DFT results

Calculations on Al<sub>2</sub>VBr<sub>8</sub> (space group No. 12) with r²SCAN+U+rVV10 yield an avg. spin mag. moment per V (own + induced) of 3 μB. Calculations on RbPaVO5 (space group C2/c) with DFT (r2SCAN) yield an avg. spin mag. moment per V (own + induced) of 1 μB. With r²SCAN+U, we obtain for CsEuI3 (space group P4/mbm) an avg. spin mag. moment per Eu (own + induced) of 6.94 μB. With DFT (r2SCAN), we obtain for FeGa<sub>2</sub>Se<sub>4</sub> (space group No. 82) an avg. spin mag. moment per Fe (own + induced) of 4 μB. With r²SCAN+U+rVV10, we obtain for CrF<sub>5</sub> (chromium pentafluoride) (space group No. 57) an avg. spin mag. moment per Cr (own + induced) of 1 μB. Calculations on SrOsO<sub>3</sub> (space group No. 12) with DFT (r2SCAN) yield an avg. spin mag. moment per Os (own + induced) of 0.99 μB. Calculations on BaMgMnS<sub>3</sub> (space group No. 63) with DFT (r2SCAN) yield an avg. spin mag. moment per Mn (own + induced) of 4.89 μB. With DFT (r2SCAN), we obtain for CaMnOS (space group No. 186) an avg. spin mag. moment per Mn (own + induced) of 5 μB.